DFT results

K3Na4Mn12Ga4As12Te4 (P-3m1), (01-12) surface by r²SCAN -> surface energy 0.46 J/m²